First-principles data

We ran r2SCAN on an O atom (bonded to 1 In and 3 Zn; 3.86 Å from the defect) at interstitial H (charge -1; as a hydroxyl; nearest metals Ga at 2.5 Å, In at 2.5 Å, In at 2.6 Å, In at 2.7 Å and Zn at 2.8 Å) in amorphous InGaZnO_x (In/Ga/Zn molar ratio 1/1/4) (remark: not checked against measurements; a learned potential made the glass; it may ionize in a larger cell; metals trap two of the electrons, and in HSE06 such forms are almost never as stable as charge +1; includes a lasting rearrangement of the glass; without the cell's charged background, about 0.2 eV higher per unit of positive charge; with the core hole its sign may differ) and found that its initial-state oxygen 1s core-electron binding energy minus its mean value in the film without defects is -0.03 eV and its initial-state ΔBE(O 1s) vs. the same atom without the defect is -0.03 eV.

We ran PBEsol ΔSCF on r2SCAN+rVV10 geometries on an O atom (in C4H10O3P; bonded to P; accepting an H bond from O) of reacted BuPO3H2 (split into C4H10O3P (on Si) and H (on O)) on SiO2 (amorphous, dried, strained and exposed Si, free OH: 1.4/nm²) (at a coverage of 0.69/nm²) (remark: its lab check passed, but had no case like this; one small patch, and a learned potential made the glass; the surface is metastable, as it has a lower form; other products may be lower) and found that its oxygen 1s ionisation energy referred to the adsorbate-free surface's vacuum level after calibration against a single measured line is 537.20 eV and its O 1s binding energy shift relative to the substrate peak is -0.98 eV.

When the initial uptake of tricarbonyl(2,3-dimethylbutadiene)ruthenium after the inhibitor acetylacetone (enol) (100 Pa; a layer with a one-molecule gap in each cell wherever it stays) on clean Ru(0001) vs. SiOCH modelled as methylated a-SiO2 with 2.8 Si-CH3/nm² and 1.4 OH/nm² (precursor partial pressure 10 Pa) is calculated with transition-state theory on r2SCAN+rVV10 (no better than guessing on published processes) (remark: this method missed its lab check on sticking probabilities; first steps on ideal surfaces, not a film's selectivity; one patch of a glass that a learned potential made; the limits are for a further step that takes 1 s or no time; the slab may have a lower form; this approach missed its lab check on selectivity; uptake on Ru(0001) may be too high; uptake on SiOCH may be too low), the lower bound on the base-10 logarithm of the uptake rate on Ru(0001) relative to SiOCH at 250 °C is 12.0, the lower bound on the base-10 logarithm of the uptake rate on Ru(0001) relative to SiOCH at 350 °C is 11.1, the maximum log10 ratio of uptake rates, Ru(0001) over SiOCH, at 250 °C (upper bound) is 13.6 and the maximum log10 ratio of uptake rates, Ru(0001) over SiOCH, at 350 °C (upper bound) is 13.7.

When gaseous Ir(CNMe)⁺ (triplet, cation of: (methyl isocyanide)iridium) is calculated with PBE0-D3(BJ)//ωB97X-D3(BJ) (remark: the singlet is spin-contaminated, so the true gap is probably about twice this), the E(singlet) − E(triplet) is 0.23 eV.

We ran HISS on interstitial molecular O2 in low-density amorphous InGaZnO4 (ρ = 5.24 g/cm³) (site next to a void, relaxing at q = 0 to triplet O2 with no O–metal bonds, Fermi level at the CBM, referenced to gas-phase O2) (remark: a learned potential made the glass; not checked against measurements, and a related check on crystals missed; without dispersion; one site in one model; includes a lasting rearrangement of the glass) and found that its formation energy of the defect in the -1 charge state is -0.86 eV and its formation energy of the defect in the -2 charge state is -1.32 eV.

We ran HSE06 on r2SCAN geometries on an O atom (bonded to 2 In and 2 Zn; 2.79 Å from the defect) at an O vacancy (charge +2; the missing O was bonded to 2 In and 2 Zn; nearest metals Zn at 1.8 Å, In at 2.3 Å, Zn at 2.9 Å, In at 2.9 Å and Zn at 3.2 Å) in amorphous InGaZnO_x (In/Ga/Zn molar ratio 2/1/2) (remark: such values missed their lab check; a learned potential made the glass) and found that its ¹⁷O QCC (C_Q) is -2.11 MHz.

When a pair of neutral Mn and Se atoms in vacuum (CM-frame energies, classical scattering off the repulsive wall of the lowest electronic state found) is calculated with scalar-relativistic CCSD(T) (remark: not checked against measurements; less sure, as one determinant describes the pair poorly), the momentum transfer cross-section σ_mt at a collision energy of 100 eV is 3.79 Å², the momentum transfer cross-section σ_mt at a collision energy of 300 eV is 2.35 Å² and the momentum transfer cross-section σ_mt at a collision energy of 1000 eV is 1.22 Å².

We ran r2SCAN on Al substituting for Ru at the Σ3 (112)[1-10] symmetric tilt grain boundary in RuAl with the CsCl structure (substituting on the most open Ru site, one antisite atom per 0.87 nm²) (remark: not checked against measurements; the host has moments that may be an artifact) and found that its segregation energy from substitutional solution in the RuAl bulk (negative when the solute is bound) is -0.25 eV.

We ran PBEsol ΔSCF on r2SCAN+rVV10 geometries on an O atom (in ClMoO2; bonded to Mo, and to La of the surface; accepting an H bond from O) of the adsorbed product of the step O-H* + MoO2Cl2 → O-MoO2Cl* + HCl on hydroxylated hexagonal La2O3(0001), with 10.0 OH per nm² (coverage 0.83 per nm²) (remark: its lab check passed, but had no case like this; one of several forms of this termination; the surface is metastable, as it has a lower form; the product may have lower forms; a little less sure, as it converged slowly) and found that its oxygen 1s ionisation energy referred to the adsorbate-free surface's vacuum level after calibration against a single measured line is 534.34 eV.

When adsorbed RhCl(CO)2 on Rh(111) with preadsorbed CO at 7.9 per nm² (in-plane cell area 1.01 nm²) is calculated with r2SCAN+rVV10//rev-vdW-DF2 (remark: the same calculation in rev-vdW-DF2 missed its lab check on clean surfaces; an adsorbed state may be short-lived; the slab's lower magnetic state isn't used), the adsorption energy ΔE_ads (exothermic negative) is -2.87 eV and the E_ads − E_ads(clean surface), positive if weaker is 1.27 eV.

We ran CCSD(T)//ωB97X-D3(BJ) on the gas-phase silylation ZrCl4 + SiHCl3 → Zr(SiCl3)Cl3 + HCl (remark: not checked against measurements) and found that its enthalpy of reaction at 298 K is 190.2 kJ/mol.

We ran r2SCAN+rVV10 on GaN (wurtzite), Sc content 50% of all cation sites, adjacent basal planes filled in turn by Sc (σ = 0, Ga24Sc24N48 cell, uniform +P → layered hexagonal → −P switching) (remark: this method missed its lab check; real films switch at far lower fields) and found that its ideal coercive field from the steepest point of the switching energy profile, forward is 16.0 MV/cm and its intrinsic coercive field from the maximum slope of the switching path, backward is 16.0 MV/cm.

We ran rev-vdW-DF2 on r2SCAN+rVV10 geometries on lone ruthenium adatom on suspended monolayer 1H-MoSe2 with one Mo and three of its coordinating Se atoms missing, cut from the upper surface (remark: not checked against measurements; assumes that the spin changes freely; leaving the opening costs more) and found that its energy barrier for penetration through the sheet from above, measured from the landing site is 0.85 eV, its energy barrier for penetration through the sheet from below, measured from the landing site is 1.08 eV and its ΔE‡ for passage through the sheet from the most stable site is 1.11 eV.

When the etch step (*Ge)SiH2F + H2O(g) → *GeH + SiH2F(OH)(g) (H2O breaking the last Si-Ge back bond) on H-Ge(111) surface with each top Ge atom singly terminated (simulation cell of 1.25 nm²) is calculated with transition-state theory on RPBE//r2SCAN+rVV10 (remark: r2SCAN+rVV10 missed its lab check on barriers), the decadic logarithm of the barrier-crossing frequency per vacant site in s⁻¹ from the gas at 1 Torr and 25 °C is -17.3, the decadic logarithm of the barrier-crossing frequency per vacant site in s⁻¹ from the gas at 1 Torr and 250 °C is -9.3 and the decadic logarithm of the barrier-crossing frequency per vacant site in s⁻¹ from the gas at 1 Torr and 600 °C is -5.0.

We ran PBEsol on a Sc(Co) center in cobalt metal (Co) (Fm-3m) (remark: the same calculation in RPBE missed its lab check) and found that its elastic dipole P, with P_ij = P δ_ij (positive for expansion of the host) is 10.5 eV.

When an Al atom (bonded to 5 O at 1.75 to 2.06 Å; 4.5 Å into the amorphous Al2SiO5 from the interface at the Ga face (0001) of GaN) in a stack of Al2SiO5 on GaN(0001) is calculated with PBEsol ΔSCF on HSE06 geometries (remark: atoms' shifts narrowly missed their lab check; one small model of the interface; the frozen core made Al's shifts 12% off in test molecules), the Al 2p core-level shift with respect to the mean binding energy in the a-Al2SiO5 interior is 0.32 eV, the initial-state contribution to the Al 2p core-level shift relative to the mean line inside the amorphous Al2SiO5 is 0.31 eV and the final-state contribution to the Al 2p core-level shift relative to the mean line inside the amorphous Al2SiO5 is 0.01 eV.

We ran rev-vdW-DF2 on cyclo[CH2CH2CH2CH2CHCH] adsorbed on Si/Ti-terminated C54-TiSi2(131) (axes a < b < c) and found that its change in zero-point energy upon adsorption is 0.01 eV, its adsorbate net charge from Bader charge analysis is -1.25 e, its ΔΦ_ads at an area of 1.11 nm² per adsorbate is -0.47 eV and its maximum harmonic vibrational wavenumber of the adsorbate is 2963 cm^-1.

We ran PBEsol ΔSCF on r2SCAN+rVV10 geometries on an N atom (in C6H18N3Sn; bonded to 2 C and Sn, and to Ru of the surface; one of 2 alike) of reacted Sn(NMe2)4 (split into C6H18N3Sn (on Ru) and C2H6N (on Ru)) on bare Ru(0001) (coverage 0.99 per nm²) (remark: its lab check passed, but had no case like this; other products may be lower) and found that its N 1s core-electron binding energy (CEBE) from E_F on a scale anchored to one measured line is 398.56 eV.

When rutile TiO2 ((110) film clamped to the lattice of RhO2, space group Cmm2, the ideal rutile cell's axes a ≤ b) is calculated with PBEsol (remark: not checked against measurements; undoped rutile TiO2 comes out much too soft), the average polar shift of Ti in the a direction is 0.000 Å, the average polar shift of Ti in the b direction is 0.000 Å and the mean Ti polar displacement ⟨u_c⟩ is 0.158 Å.

We ran ωB97M-V/SMD//B3LYP-D4 on the breaking of the silicon–silicon bond in Si(GeH3)(SiH3)(OH)-SiH3 (a molecular model of SiGe) by the F⁻ ion in water (extra explicit waters: 3, etchant: 1 M, mechanism: associative) (remark: this method missed its lab check) and found that its electronic energy of the product complex relative to the isolated reactants is -118.8 kJ/mol.

When the reaction NH2* + FC6H4NH2 → C6H5FN* + NH3 on a-Si3N4 with an areal density of 4.3 per nm² for NH2 and 4.3 per nm² for NH (A = 1.16 nm² per cell) is calculated with optB88-vdW//r2SCAN+rVV10 (remark: not checked against measurements; its edge-sharing tetrahedra may be unusually reactive; one patch of a glass that a learned potential made; the slab has a lower form), the ΔE_r for forming the adsorbed products from the non-interacting reactants is -0.87 eV, the net reaction energy with reactants and products at infinite separation is -0.33 eV and the product desorption energy is 0.54 eV.

We ran scalar-relativistic r2SCAN on a pair of neutral Sn and Pb atoms in vacuum (lowest-energy electronic solution found) and found that its splitting between the two lowest-energy electron configurations found (R = 2 Å) is 0.30 eV, its splitting between the two lowest-energy electron configurations found (R = 2.2 Å) is 0.32 eV and its splitting between the two lowest-energy electron configurations found (R = 2.4 Å) is 0.34 eV.

When a C atom (bonded to 3 H and O; one of 4 alike) of intact adsorbed Ti(OMe)4 on a-Al2O3 functionalized with OH at 7.2 groups/nm² (at a coverage of 0.90/nm²) is calculated with r2SCAN+rVV10 (remark: one small patch, and a learned potential made the glass; the surface is metastable, as it has a lower form), the smallest bond length d(C–H) is 1.09 Å, the longest C–H bond is 1.10 Å, the r(C-O) is 1.41 Å and the height h above the top non-H atom of the adsorbate-free slab is 2.5 Å.

When missing O atom near the interface of amorphous SiO2 with amorphous InGaZnO4 (0.1 Å into the amorphous SiO2 from interface 2, total charge 0, reaction: the O vacancy + H2 → 2 H on its cations) is calculated with r2SCAN+rVV10 (remark: one path at one site in one model; not checked against measurements), the activation barrier in the forward direction is 1.36 eV, the barrier height for the reverse reaction is 2.25 eV and the energy difference between final and initial states, E_f − E_i is -0.89 eV.

We ran transition-state theory on HSE06-D3(BJ)//r2SCAN+rVV10 on the reaction O-H* + HfCp(NMe2)3 → O-Hf(C5H5)(NMe2)2* + HNMe2 (HfCp(NMe2)3 = (cyclopentadienyl)tris(dimethylamido)hafnium) at a full inhibitor layer of iodoethane (bound by EtI → C2H5* + I*; 1.7 per nm²) on amorphous HfO2 with 6.7 OH per 100 Å² of surface (lateral cell area 1.19 nm², under 10 Pa of gas) (remark: not checked against measurements; from a constrained structure, not a true saddle; one patch of a glass that a learned potential made; with estimated vibrations) and found that its Arrhenius E_a of the reaction from the adsorbed state at 250 °C is 0.78 eV, its decadic logarithm of the rate coefficient in s⁻¹ for reaction out of the adsorbed state at 250 °C is 0.6 and its log10 of the reaction probability at 250 °C is -8.4.

We ran transition-state theory on PBE0-D3(BJ) on the gas-phase reaction NbMe5 + NH3 → NbMe4(NH2) + CH4 (remark: not checked against measurements; the barrier from the reactants' complex may be much higher) and found that its log10 of the reaction frequency per molecule (s⁻¹) in 100 Pa of co-reactant at 200 °C is -2.8, its log10 of the reaction frequency per molecule (s⁻¹) in 100 Pa of co-reactant at 300 °C is -2.0 and its log10 of the reaction frequency per molecule (s⁻¹) in 100 Pa of co-reactant at 400 °C is -1.3.

We ran scalar-relativistic LDA on a pair of neutral Cr and Hg atoms in vacuum (CM-frame energies, classical scattering off the repulsive wall of the lowest electronic state found) (remark: not checked against measurements) and found that its momentum transfer cross-section σ_mt at a collision energy of 100 eV is 4.60 Å², its momentum transfer cross-section σ_mt at a collision energy of 300 eV is 2.85 Å², its momentum transfer cross-section σ_mt at a collision energy of 1000 eV is 1.60 Å² and its momentum transfer cross-section σ_mt at a collision energy of 3000 eV is 0.876 Å².

We ran RPBE ΔSCF on r2SCAN+rVV10 geometries on a Cl atom (bonded to 3 Mo of the surface; one of 2 alike) of reacted SOCl2 (split into S (on Mo), O (on Mo) and 2 × Cl (on Mo)) on bare Mo(110) (coverage 0.89 per nm²) (remark: other products may be lower) and found that its Cl 2p3/2 core-electron binding energy (CEBE) from E_F on a scale anchored to one measured line is 199.38 eV.

We ran r2SCAN+rVV10 on a C atom (bonded to 3 H and C; one of 6 alike) of gaseous triisopropylgallium (Ga(iPr)3) (molecule in isolation) and found that its smallest bond length d(C–H) is 1.09 Å, its longest C–H bond is 1.10 Å and its interatomic distance between bonded C atoms is 1.53 Å.

When reacted MeSO3H (split into CH3O3S (with no bond to the surface) and H (on O)) on TiN(111), with a full layer of O in the places of the next N, and H on one O in three (coverage 1.08 per nm²) is calculated with r2SCAN on r2SCAN+rVV10 geometries (remark: an idealized termination; other products may be lower), the electron work function (EWF) with adsorbate is 3.97 eV.

We ran RPBE//r2SCAN+rVV10 on the reaction Sn(Me2amd)* + H(Me2amd)(g) → Sn(Me2amd)2* + H* (on O) (Me2amd = N,N'-dimethylacetamidinate) at a top Sn atom (originally bonded to 5 O) on clean rutile SnO2(110) surface (surface area of 1.29 nm² per cell) (remark: not checked against measurements; a state may be metastable; sensitive to the slab's thickness) and found that its energy of reaction for ligand uptake is 1.40 eV.

When Cl on S's site beside Cl on S's site in the same plane in free-standing monolayer 2H-WS2 is calculated with rev-vdW-DF2 (remark: such values missed their lab check), the (2+/+) double donor level above the valence band is 0.12 eV, the (2+/+) double donor level below the conduction band is 1.75 eV, the vacuum-referenced (+2/+1) charge transition level is -5.81 eV, the (+/0) donor level above the valence band is 0.93 eV, the (+/0) donor level below the conduction band is 0.93 eV and the vacuum-referenced (+1/0) charge transition level is -5.00 eV.